When Al(iPr-amd)(CH3)2 adsorbed on Co(0001) (iPr-amd: N,N'-diisopropylacetamidinate) is calculated with rev-vdW-DF2 (remark: some starts fell apart, so it may be short-lived), the zero-point energy change on adsorption is -0.02 eV, the net Bader charge on the adsorbate is 0.01 e, the work function change on adsorption (one adsorbate per 1.33 nm²) is -0.65 eV and the highest harmonic wavenumber of the adsorbate is 3024 cm-1.
We ran rev-vdW-DF2 on AlH2(N(CH3)2) adsorbate on the Al-terminated (100) surface of NiAl and found that its zero-point energy change on adsorption is 0.08 eV, its net Bader charge on the adsorbate is -1.46 e, its work function change on adsorption (one adsorbate per 1.0 nm²) is -0.51 eV and its highest harmonic wavenumber of the adsorbate is 3026 cm-1.
We ran rev-vdW-DF2 on SiHCl3_ads on rhodium (100) (remark: some starts fell apart, so it may be short-lived) and found that its zero-point energy change on adsorption is 0 eV, its net Bader charge on the adsorbate is 0.03 e, its work function change on adsorption (one adsorbate per 1.16 nm²) is -0.97 eV and its highest harmonic wavenumber of the adsorbate is 2228 cm-1.
We ran rev-vdW-DF2 on AlHI2* on Al-terminated D0₂₃ (tI16) ZrAl3(110) and found that its zero-point energy change on adsorption is 0.02 eV, its net Bader charge on the adsorbate is -1.20 e, its work function change on adsorption (one adsorbate per 1.47 nm²) is 0.21 eV and its highest harmonic wavenumber of the adsorbate is 1279 cm-1.